Simulation summary

Within r2SCAN with HSE06 band edges, Cr vacancy in CaCrO4 [I41/amd] is found to have a ZPL energy for hole capture by the 0 charge state of 2.87 eV, a lattice relaxation energy for hole capture by the 0 charge state of 1.73 eV, a peak photon energy emitted if hole capture by the 0 charge state is radiative of 1.13 eV and a photoluminescence linewidth at 300 K for recombination of a valence-band hole with the defect in charge state 0 of 0.81 eV. The (010) face of ZrNb₅C₅ [C2/m, No. 12] (ZrNb₅C₅ termination above ZrNb₅C₅) was studied in r2SCAN, where its work function Φ equals 3.59 eV. Within r2SCAN+rVV10 with HSE06 band edges, a Ni-for-Cd substitution (NiCd) in zinc-blende CdSe is found to have a N_unpaired (q = +1) of 3 and a N_unpaired (q = 0) of 2. Mg on Ga's site in Ga4SnS7 [Pc] (site 2a at 0.5 0.07 0.0) was studied in r2SCAN with HSE06 band edges, where its N_unpaired (q = +1) equals 0.00, its N_unpaired (q = 0) equals 1 and its N_unpaired (q = -1) equals 0.00. The (011) surface of Rb2BiMoO4(PO4) [Ibca] (ending in Rb over BiO, from the bulk band edges) was studied in HSE06, where its VBM depth below vacuum equals 6.08 eV. The (001) surface of CaRu2GeP [I4mm] (ending in half a plane of Ca over Ge) was studied in r2SCAN, where its work function Φ equals 2.14 eV. Bi2Ti4O11 [C2/c] was studied in r2SCAN, where its distance between the nearest titanium and oxygen atoms equals 1.80 Å and its distance between the nearest bismuth and oxygen atoms equals 2.16 Å. N migration by the interstitial mechanism in ZrO2 (monoclinic, charge +3) was studied in HSE06 (remark: this method missed its lab check), where its diffusion barrier in the (1 0 0) plane equals 1.50 eV. Diffusion of interstitial Mo in CdTe [F4̄3m, No. 216] (zinc-blende, 1+ charge state, unpaired electrons: 5) was studied in HSE06, where its migration barrier for 3D diffusion equals 0.24 eV. Within r2SCAN, the (201) face of Mo₂MnB₂ [P4/mbm, No. 127] (B termination above Mo) is found to have a mean in-plane tensile surface stress of 3.0 N/m. Within r2SCAN, a S-for-P substitution complexed with a Zn-for-In substitution (SP–ZnIn) in zinc-blende InP is found to have an E_b (S_P⁺ + Zn_In⁻ ⇌ (S_P-Zn_In)⁰, energy cost of separating the pair) of 0.41 eV. An In-for-Cd substitution (InCd) in CdZnSe₂ [Pmn2₁, No. 31] (in the growth that favours it most) was studied in r2SCAN+rVV10 with HSE06 band edges, where its energy of defect formation with the Fermi level at the gap centre equals -0.20 eV. Within PBE0, N on O's site next to Si on Hf's site in HfSiO4 [I41/amd] (remark: N_O–Si_Hf(+4) may not be converged) is found to have a trap level E_t − E_v (4+/3+) of 1.15 eV. The (2-1-12) surface of Ni2RhTe6 [P-31m] (ending in 3 Te over Ni2Rh) was studied in r2SCAN+rVV10, where its surface energy γ equals 0.58 J/m^2. The (1110) face of Mg₂CdZn₂Te₅ [I4̄m2, No. 119] (Mg₂CdZn₂Te₅ termination above Mg₂CdZn₂Te₅, from the bulk band edges) was studied in r2SCAN+rVV10, where its VBM depth below vacuum equals 5.60 eV. The (101̄1) face of CuIn [P6/mmm, No. 191] (In termination above CuIn and, on the other side, 2 Cu termination above In) was studied in r2SCAN, where its surface energy averaged over both terminations equals 0.96 J/m^2 and its directionally averaged mean tensile surface stress f equals 1.0 N/m. The (001) face of K₄Ge(P₂S₆)₂ [C2/c, No. 15] (KS termination above 2 S, from the bulk band edges) was studied in r2SCAN+rVV10, where its conduction band minimum below the vacuum level equals 3.18 eV. Within HSE06, a Sn-for-Ga substitution complexed with a Ti-for-Ga substitution (SnGa–TiGa) in β-Ga₂O₃ [C2/m, No. 12] is found to have an E_b (Fermi level at the host's own trapped hole's level, energy cost of separating the pair) of -0.38 eV, an E_b (E_F at midgap, energy cost of separating the pair) of -0.38 eV, an E_b (E_F at the CBM, energy cost of separating the pair) of 0.01 eV and an E_b (neutral defects, energy cost of separating the pair) of 0.01 eV. Within r2SCAN, the (110) surface of Li2CdSiO4 [Pmn21] (ending in Cd over O, from the bulk band edges) is found to have a VBM depth below vacuum of 5.84 eV. Within r2SCAN, a N-for-S substitution complexed with a Ti-for-Mo substitution (NS–TiMo) in 2H-MoS₂ [P6₃/mmc, No. 194] is found to have an E_b (N_S⁰ + Ti_Mo⁻ ⇌ (N_S-Ti_Mo)⁻, energy cost of separating the pair) of 0.24 eV and an E_b (N_S⁻ + Ti_Mo⁻ ⇌ (N_S-Ti_Mo)²⁻, energy cost of separating the pair) of -0.31 eV. Within r2SCAN, a neutral Sr vacancy defect (VSr) in β-SrHfS₃ (Sr-rich) is found to have a total magnetic moment change ΔM of 0.0 Bohr magnetons. The Mo self-interstitial (Moᵢ) in WMoSe₄ [Cmm2, No. 35] was studied in r2SCAN+rVV10 with HSE06 band edges, where its trap level E_t − E_v (2+/+) equals 0.28 eV, its trap depth E_c − E_t (2+/+) equals 1.21 eV, its trap level E_t − E_v (+/0) equals 1.01 eV, its trap depth E_c − E_t (+/0) equals 0.49 eV, its trap level E_t − E_v (0/-) equals 1.19 eV and its trap depth E_c − E_t (0/-) equals 0.30 eV. The (101) face of Sc₂Ti₂SbAs [I4mm, No. 107] (Sb termination above Ti) was studied in r2SCAN, where its work function Φ equals 4.42 eV. Within HSE06, an Al-for-Si substitution complexed with an Y-for-Zr substitution (AlSi–YZr) in zircon-type ZrSiO₄ is found to have a net magnetic moment of the defect with charge 0 of 2 Bohr magnetons, a net magnetic moment of the defect with charge -1 of 1 Bohr magnetons and a net magnetic moment of the defect with charge -2 of 0 Bohr magnetons. Within HSE06, a Hf vacancy defect (VHf) in Cu₂HfSe₃ [C2/m, No. 12] is found to have a trap level E_t − E_v (0/-) of 0.33 eV and a trap depth E_c − E_t (0/-) of 0.94 eV. Within r2SCAN+rVV10, the (011) face of ScPS₄ [P1̄, No. 2] (S termination above S, P and Sc) is found to have a mean in-plane tensile surface stress of 0.2 N/m. Ce on Na's site in antifluorite Na2S [Fm-3m] (in the growth that favours it most) was studied in r2SCAN with HSE06 band edges (remark: further charges may be stable), where its energy of defect formation with the Fermi level at the gap centre equals -0.15 eV. Within r2SCAN with HSE06 band edges, interstitial O in Ba2PtZrO6 [Fm-3m] (in the growth that favours it most) (remark: further charges may be stable) is found to have an E_f(q = 0, E_F = E_VBM) of 3.03 eV, an E_f(q = -1, E_F = E_VBM) of 5.50 eV and an E_f(q = -2, E_F = E_VBM) of 8.15 eV. Within HSE06, interstitial H in Bi2Mo3O12 [P21/c] is found to have a trap level E_t − E_v (+/0) of 2.87 eV and a trap depth E_c − E_t (+/0) of 0.82 eV. A Mg-for-Ga substitution (MgGa) in Cu₂InGaTe₂Se₂ [C2, No. 5] (in the growth that favours it most) was studied in r2SCAN+rVV10 with HSE06 band edges, where its E_f(q = 0, E_F = E_VBM) equals 0.78 eV and its E_f(q = -1, E_F = E_VBM) equals 0.81 eV. A B-for-C substitution (BC) in 10H-SiC [P3m1, No. 156] (site 1a at 0 0 0.48, in the growth that favours it most) was studied in r2SCAN with HSE06 band edges, where its E_f(q = +1, E_F = E_VBM) equals 1.50 eV, its E_f(q = 0, E_F = E_VBM) equals 1.93 eV and its E_f(q = -1, E_F = E_VBM) equals 3.02 eV. Within r2SCAN+rVV10, the (011̄8) face of NbS₂ [R3̄m, No. 166] (S (out of NbS₂) termination above NbS (out of NbS₂) and NbS₂) is found to have a mean in-plane tensile surface stress of -0.1 N/m.